- gas-phase dissociation OEt → MeCHO + H, parent molecule: ethoxyl radical: CCSD(T)//ωB97X-D3(BJ) (remark: not checked against measurements; a structure keeps a stray imaginary mode) bond dissociation energy at 0 K 0.64 eV
- gas-phase dissociation TeH(OEt) → Te(OEt) + H: r²SCAN-D4//ωB97X-D3(BJ) (remark: not checked against measurements) bond dissociation energy at 0 K 2.56 eV
- gas-phase dissociation InMeBr2 → InBr2 + CH3: ωB97M-V//ωB97X-D3(BJ) (remark: not checked against measurements) bond dissociation energy at 0 K 2.63 eV
- gas-phase dissociation Ti(NH2)2(NMe2)2 → Ti(NH2)2(NMe2) + NMe2: PBE0-D3(BJ)//ωB97X-D3(BJ) (remark: not checked against measurements) bond dissociation energy at 0 K 3.10 eV
- gas-phase dissociation CH2OMe → HCHO + CH3, parent molecule: methoxymethyl radical: CCSD(T)//ωB97X-D3(BJ) (remark: not checked against measurements) bond dissociation energy at 0 K 0.29 eV
- gas-phase dissociation AlMe2(OiPr) → AlMe2 + OiPr: PBE0-D3(BJ)//ωB97X-D3(BJ) (remark: not checked against measurements) bond dissociation energy at 0 K 4.80 eV
- MgClI → MgI + Cl (gas phase): CCSD(T)//ωB97X-D3(BJ) (remark: not checked against measurements) bond dissociation energy at 0 K 4.71 eV
- gas-phase dissociation WO(OMe)2 → WO(OMe) + OCH3: CCSD(T)//ωB97X-D3(BJ) (remark: not checked against measurements) bond dissociation energy at 0 K 4.98 eV
- gas-phase dissociation MoO2(OMe) → MoO(OMe) + O: r²SCAN-D4//ωB97X-D3(BJ) (remark: not checked against measurements) bond dissociation energy at 0 K 6.54 eV
- SbClBr → SbCl + Br (gas phase): r²SCAN-D4//ωB97X-D3(BJ) (remark: not checked against measurements) bond dissociation energy at 0 K 2.78 eV
- gas-phase dissociation TiCpMe2 → TiCpMe + CH3: ωB97M-V//ωB97X-D3(BJ) (remark: not checked against measurements) bond dissociation energy at 0 K 2.49 eV
- the gas-phase dissociation SiMe2Ph → SiMePh + CH3: B2GP-PLYP-D3(BJ)//ωB97X-D3(BJ) (remark: not checked against measurements) bond dissociation energy at 0 K 2.61 eV
- gas-phase dissociation TiCl4(NMe3) → TiCl3(NMe3) + Cl: r²SCAN-D4//ωB97X-D3(BJ) (remark: not checked against measurements) bond dissociation energy at 0 K 3.41 eV
- CHBrI2 → CBrI2 + H (gas phase): r²SCAN-D4//ωB97X-D3(BJ) (remark: not checked against measurements) bond dissociation energy at 0 K 3.66 eV
- gas-phase dissociation nPrCHO → nPr + HCO, parent molecule: butanal: PBE0-D3(BJ)//ωB97X-D3(BJ) (remark: not checked against measurements) bond dissociation energy at 0 K 3.47 eV
- SiHF2Cl → SiHFCl + F (gas phase): B2GP-PLYP-D3(BJ)//ωB97X-D3(BJ) (remark: not checked against measurements) bond dissociation energy at 0 K 6.77 eV
- gas-phase dissociation TiMe4 → TiMe3 + CH3: B2GP-PLYP-D3(BJ)//ωB97X-D3(BJ) (remark: not checked against measurements) bond dissociation energy at 0 K 2.73 eV
- dissociation of gaseous Au(PF3) into Au and PF3: r²SCAN-D4//ωB97X-D3(BJ) (remark: not checked against measurements) bond dissociation energy at 0 K 1.15 eV
- the gas-phase dissociation ZrOI → ZrI + O: ωB97M-V//ωB97X-D3(BJ) (remark: not checked against measurements; a ground state's spin is unsure) bond dissociation energy at 0 K 7.79 eV
- MgH2 → MgH + H (gas phase): r²SCAN-D4//ωB97X-D3(BJ) (remark: not checked against measurements) bond dissociation energy at 0 K 2.84 eV
- gas-phase dissociation MoCpH2 → MoCpH + H: ωB97M-V//ωB97X-D3(BJ) (remark: not checked against measurements; a ground state's spin is unsure) bond dissociation energy at 0 K 2.81 eV
- fragmentation of SrO into strontium and oxygen atoms in the vapor phase: r²SCAN-D4//ωB97X-D3(BJ) (remark: not checked against measurements) bond dissociation energy at 0 K 4.78 eV
- the gas-phase dissociation CFClI2 → CClI2 + F: PBE0-D3(BJ)//ωB97X-D3(BJ) (remark: not checked against measurements) bond dissociation energy at 0 K 4.16 eV
- gas-phase dissociation IrCp(chd) → IrCp + chd, chd: 1,3-cyclohexadiene: r²SCAN-D4//ωB97X-D3(BJ) (remark: not checked against measurements) bond dissociation energy at 0 K 4.82 eV
- loss of O2CH from BCl2(O2CH) to give BCl2 in the gas phase: r²SCAN-D4//ωB97X-D3(BJ) (remark: not checked against measurements) bond dissociation energy at 0 K 5.10 eV
- gas-phase dissociation SiMe3(OPh) → SiMe2(OPh) + CH3: PBE0-D3(BJ)//ωB97X-D3(BJ) (remark: not checked against measurements) bond dissociation energy at 0 K 3.83 eV
- InBrI → InBr + I (gas phase): B2GP-PLYP-D3(BJ)//ωB97X-D3(BJ) (remark: not checked against measurements) bond dissociation energy at 0 K 0.90 eV
- gas-phase dissociation ZrCp → Zr + Cp: B2GP-PLYP-D3(BJ)//ωB97X-D3(BJ) (remark: not checked against measurements; a ground state's spin is unsure; an atom's spin-orbit lowering may be too small) bond dissociation energy at 0 K 4.09 eV
- loss of CO from Fe(CO)2(NO)2 to give Fe(CO)(NO)2 in the gas phase: PBE0-D3(BJ)//ωB97X-D3(BJ) (remark: not checked against measurements) bond dissociation energy at 0 K 1.12 eV
- gas-phase dissociation NiCl2(NCMe) → NiCl(NCMe) + Cl, NCMe: acetonitrile: ωB97M-V//ωB97X-D3(BJ) (remark: not checked against measurements) bond dissociation energy at 0 K 2.95 eV
- InFI → InI + F (gas phase): PBE0-D3(BJ)//ωB97X-D3(BJ) (remark: not checked against measurements) bond dissociation energy at 0 K 2.84 eV
- the gas-phase dissociation SiCpMe → SiCp + CH3: ωB97M-V//ωB97X-D3(BJ) (remark: not checked against measurements) bond dissociation energy at 0 K 3.02 eV